Computed values

| Compound | System | Functional | Remark | Thermodynamically stable charge state with E_F at the 4H-SiC valence band maximum [e] | Equilibrium charge state at E_F = E_C in 4H-SiC [e] |
|---|---|---|---|---|---|
| Si at the C site near the SiO2/polar 4H-SiC interfaces, model no. 3 | z = 3.0 Å on the 4H-SiC side of interface 2 (C-face (000-1) 4H-SiC against SiO2), bonded to 4 Si atoms | HISS | one site in one model; shallow levels aren't counted | 1 | -1 |